Compound & Space group & Case & Method & Computed band gap [eV] \\
\hline
orthorhombic V-Ni compound VNi$_{3}$ & Pmmn, no. 59 & (100) face, 8.1 Å film & LDA (VWN) & 0.00 \\